First-principles data

slab of Si(111) whose top-layer atoms are each capped with one H, etch step (*Si)3Si• + FNO(g) → (*Si)3SiF + NO(g) (the dangling bond taking F from FNO), supercell cross-section 1.15 nm² | r²SCAN+rVV10 | ZPE correction to the reactant adsorption energy 0.03 eV
α-cristobalite SiO2(101) with 4.9 Q3 silanols (single Si-OH) per nm², reaction O-MoCl4* + MeOH → O-MoCl3(OMe)* + HCl (co-reactant's ligand exchange; following O-H* + MoCl5 → O-MoCl4* + HCl; the grafted Mo is bonded to one O of the surface), periodic surface cell, 1.63 nm² | r²SCAN+rVV10 | zero-point energy correction to the adsorption energy before reaction 0.09 eV | ΔZPE of reaction (separated reactants → separated products) -0.10 eV